Task: estimate the r2SCAN+rVV10 result for Na₂CdSiSe₄ (I-42m).
Answer: magnetic moment 0.0 μ_B/atom

Task: estimate the r2SCAN result for La3ThO4F5 (P-43m).
Answer: magnetic moment 0.0 μ_B/atom

Task: estimate the r2SCANh result for KBi₃O₆ (R3).
Answer: magnetic moment 0.0 μ_B/atom

Q: What does r2SCAN give for Sm₂Te₃ (samarium sesquitelluride) (Pnma) (remark: 4f moments left out)?
A: The magnetic moment is 0.0 μ_B/atom.